Compound; Symmetry; System; Theory; Remark; Result
Al2CS; P-4m2; at 6 GPa; GW (G0W0@r²SCAN); -; calculated smallest direct gap 2.508 eV
KAgPo; P4/nmm; -; rSCAN; -; electron effective mass 0.08 m_e
Ca₃CoC₄; C2/m, monoclinic; -1% biaxial strain in the (100) plane; r2SCAN; -; "longest distance from Co to its first shell of neighbours 1.799 Å; strain normal to the (100) plane 1.063 %"
Sc2MgO4; R3m; -; PBEsol; -; "elastic constant C13 90.79 GPa; elastic constant C33 198.4 GPa; elastic constant C44 67.01 GPa; Poisson's ratio (Hill average) 0.323; longitudinal speed of sound in a polycrystal 8.117 km/s; transverse speed of sound in a polycrystal 4.151 km/s"
AuRhO₂; R3̄m, rhombohedral; -; optB88-vdW; -; lowest optical phonon at the zone centre (negative if imaginary) 97.87 cm⁻¹
rock-salt TaC; Fm-3m; -1.5% biaxial strain in the (110) plane, other dimensions held; AM05; without LO-TO splitting; highest zone-center phonon 620 cm-1
TaGe; I4₁md, tetragonal; -; r2SCAN; -; "density of states within about 0.2 eV of the Fermi level 0.836 states/eV per atom; mean Fermi velocity 2.296 10⁵ m/s"
In₅PSb₄; I4̄, tetragonal; -; r2SCAN; without LO-TO splitting; highest zone-center phonon 295 cm-1
SrCa₂Ga₂As₄; C2/m, monoclinic; -; r2SCAN; -; volume 26.6 Å³/atom
Ti₂VSn; P4/mmm, tetragonal; -; HSE06; -; lowest optical phonon at the zone centre (negative if imaginary) 159.5 cm⁻¹
CsNaMg₂Sb₂; P3̄m1, trigonal; on the lattice of CsNaCd2Sb2; PBEsol; -; lowest optical phonon at the zone centre (negative if imaginary) 45.60 cm⁻¹
BaLaI₅; C2/c, monoclinic; -; mTASK; -; calculated smallest direct gap 3.464 eV